Simulation summary

## Ge2PtSe2Te2 (C2/m), nanosheet, N = 3 layers
TASK results
electron affinity (EA): 4.53 eV

## Li2O (Pnma), (010) surface, 4.6 Å film
DFT-r2SCAN results
IP: 3.97 eV

## (10-10)-oriented YScPt surface (P-62m), slab thickness = 18.3 Å
DFT-r2SCAN results
average DOS within approximately ±0.2 eV of the Fermi level: 1.036 states/eV per atom

## (110)-oriented Ba2CdAsBi surface (Cmc2_1), slab thickness = 4.6 Å
DFT (LDA) results
IP: 2.55 eV

## (110)-oriented LaYNiCu surface (Amm2), slab thickness = 8.5 Å
DFT-PBEsol results
calculated energy gap: 0.00 eV

## (010)-oriented CaZnAs surface (C2/m), slab thickness = 8.4 Å
TM results
remark: doubtful: it includes the strain energy of another functional's geometry
specific surface energy: 0.80 J/m2

## Pd8Zn2Se (P4/mmm), neutral Se vacancy, 44-atom cell
DFT-HSE06 results
average DOS within approximately ±0.4 eV of the Fermi level: 0.541 states/eV per atom

## MnN4H8Cl2 (C2/m)
DFT-HSE06 results
calculated width of the largest electronic gap close to EF: 4.858 eV
calculated HOMO-LUMO energy gap ΔEHL: 4.858 eV
max. atomic spin moment ms: 4.505 μ_B

## Li5SbO5 (C2/m)
RPA@r2SCAN results
formation energy from the elements: -2.07 eV per atom

## CaNbO4 (P-1)
MACE-MPA-0 (machine-learned potential) results
compression modulus: 83 GPa

## Ta2V4RhNi (Pm)
DFT-PBEsol results
compression modulus: 224 GPa

## Bi3InS6 (P2_1/m)
MACE-MPA-0+D3(BJ) (machine-learned potential) results
formation energy from the elements: -0.53 eV per atom